Simulation summary

vdW-DF2 gives HfO₂ in C2/m, no. 12 (+0.8% (100) biaxial strain) a strain energy per atom of 1.485 meV per atom and an average in-plane normal stress (+ tensile, − compressive) of 1.930 GPa.
SevenNet-l3i5 (machine-learned potential) gives PbTiO₃ in Amm2, no. 38 (+0.75% (001) biaxial strain) a strain energy per atom of 1.243 meV per atom and an average in-plane normal stress (+ tensile, − compressive) of 2.009 GPa.
DFT-r2SCAN gives wurtzite AlAs in P6₃mc, no. 186 (+1.5% (0001) biaxial strain) a strain energy per atom of 5.455 meV per atom and an average in-plane normal stress (+ tensile, − compressive) of 2.529 GPa.
PET-OMAD-S (machine-learned potential) predicts that Zr2NbRu3Si3 in Amm2 (-3% uniaxial strain along [010], other dimensions held) has a strain energy per atom of 14.33 meV per atom and an applied uniaxial stress (σ > 0 for tension) of -10.55 GPa.
rVV10 predicts that ZrSn₃Se₈ in P3̄m1, no. 164 (+0.75% (0001) biaxial strain) has a strain energy per atom of 0.967 meV per atom and an average in-plane normal stress (+ tensile, − compressive) of 0.764 GPa.
PET-OMAD-S (machine-learned potential) predicts that SrZrPd₂Bi₂ in R3m, no. 160 (-0.5% axial strain in the [11̄00] direction) has a strain energy per atom of 0.162 meV per atom and an applied uniaxial stress (σ > 0 for tension) of -0.441 GPa.
PET-OMat-S+D3(BJ) (machine-learned potential) gives CuAlCl₂Br₂ in Cm, no. 8 (-2% axial strain in the [010] direction) a strain energy per atom of 2.122 meV per atom and an applied uniaxial stress (σ > 0 for tension) of -1.505 GPa.
Tersoff (force field) predicts that zinc-blende GaN in F-43m (-1.5% uniaxial strain along [111]) has a strain energy per atom of 2.570 meV per atom and an applied uniaxial stress (σ > 0 for tension) of -4.819 GPa.
DFT-r2SCAN predicts that AuTe2I in Pmma (+3% biaxial strain in the (010) plane, other dimensions held) has a strain energy per atom of 11.54 meV per atom and an average in-plane normal stress (+ tensile, − compressive) of 1.815 GPa.
MACE-MPA-0 (machine-learned potential) gives ferroelectric LiNbO3 in R3c (+0.75% biaxial strain in the (0001) plane) a strain energy per atom of 0.774 meV per atom and an average in-plane normal stress (+ tensile, − compressive) of 1.467 GPa.
DFT-PBEsol gives Cs₂SnGeBr₃Cl₃ in Pmmm, no. 47 (-3% (001) biaxial strain) (remark: doubtful) a strain energy per atom of 14.02 meV per atom.
Tersoff (force field) gives ordered Si₀.₅Ge₀.₅ in P6₃mc, no. 186 ([112̄0], [11̄00] shear strain component = +1.5%) a strain energy per atom of 0.835 meV per atom and a shear stress τ of 0.835 GPa.
DFT (LDA) predicts that GeSiN2O in Cm (+3% biaxial strain in the (001) plane) has a strain energy per atom of 20.83 meV per atom and an average in-plane normal stress (+ tensile, − compressive) of 8.918 GPa.
PET-MAD-S 1.6 (machine-learned potential) predicts that ordered Mg₀.₅Zn₀.₅O in Pmc2₁, no. 26 ([001], [100] shear strain component = +3%) has a strain energy per atom of 1.615 meV per atom and a shear stress τ of 1.409 GPa.
MACE-MPA-0 (machine-learned potential) gives Ti₂TaWN₄ in P3m1, no. 156 (+1.5% (0001) biaxial strain) a strain energy per atom of 9.348 meV per atom and an average in-plane normal stress (+ tensile, − compressive) of 9.621 GPa.
PET-OMat-S (machine-learned potential) predicts that Cs₂MoNaF₆ in Fm3̄m, no. 225 (-1.2% (111) biaxial strain) has a strain energy per atom of 1.122 meV per atom and an average in-plane normal stress (+ tensile, − compressive) of -0.830 GPa.
MACE-MPA-0 (machine-learned potential) gives Ga3V3N8 in P-6 (-1.5% uniaxial strain along [0001]) a strain energy per atom of 1.725 meV per atom and an applied uniaxial stress (σ > 0 for tension) of -2.744 GPa.
MACE-MPA-0+D3(BJ) (machine-learned potential) predicts that ordered Sc₀.₈Al₀.₂N in R3̄m, no. 166 (+2% (0001) biaxial strain) has a strain energy per atom of 13.60 meV per atom and an average in-plane normal stress (+ tensile, − compressive) of 9.844 GPa.
DFT-PBE gives Sc2InN3 in Immm (-1.2% uniaxial strain along [100]) a strain energy per atom of 1.832 meV per atom and an applied uniaxial stress (σ > 0 for tension) of -4.112 GPa.
MACE-MPA-0 (machine-learned potential) gives RuRh₂CoAl₄ in P4mm, no. 99 (-2.25% (001) biaxial strain) a strain energy per atom of 15.81 meV per atom and an average in-plane normal stress (+ tensile, − compressive) of -8.619 GPa.
DFT (LDA) gives Mg₂AsI in R3m, no. 160 (-1.5% (0001) biaxial strain) a strain energy per atom of 3.830 meV per atom and an average in-plane normal stress (+ tensile, − compressive) of -1.385 GPa.
rVV10 predicts that Sn₅Cd₃O₈ in Cm, no. 8 (+1.2% (001) biaxial strain) has a strain energy per atom of 0.613 meV per atom and an average in-plane normal stress (+ tensile, − compressive) of 0.453 GPa.
DFT-PBE gives CdHgZnTe₃ in P3m1, no. 156 (+1.6% axial strain along [112̄0] at fixed cross-section) a strain energy per atom of 1.327 meV per atom and an applied uniaxial stress (σ > 0 for tension) of 0.890 GPa.
DFT (LDA) gives BiVC2 in P63mc (+2.4% biaxial strain in the (0001) plane, other dimensions held) a strain energy per atom of 18.57 meV per atom and an average in-plane normal stress (+ tensile, − compressive) of 7.109 GPa.